Compound & Symmetry & System & Functional & Result & experiment \\
\hline
Pd3Fe & Pm-3m & on the lattice of Co3Fe & r²SCAN & density of states within about 0.2 eV of the Fermi energy 0.617 states/eV per atom; ⟨vF⟩ 4.266 10⁵ m/s; spin polarization near EF -46.66 %; largest on-site spin moment 3.205 μ_B & unstrained Pd3Fe (Cu3Au type, Pm-3m): ordered moment 2.73 μB (for Fe, 300 K, neutron diffraction and magnetization) \\
Ca2NbSnO6 & I4/m & - & WC & density of states within about 0.2 eV of the Fermi energy 0.192 states/eV per atom & - \\
PbLaNi2S6 & Fm-3m & - & DFT-LDA & density of states within about 0.2 eV of the Fermi energy 0.682 states/eV per atom & - \\
Ru3NiCuAl3 & Amm2 & -0.5% biaxial strain in the (001) plane & GGA-PBE & density of states within about 0.2 eV of the Fermi energy 0.931 states/eV per atom; energy difference ΔE with respect to the unstrained lattice 0.766 meV/atom; mean biaxial stress (tension positive) -1.856 GPa & - \\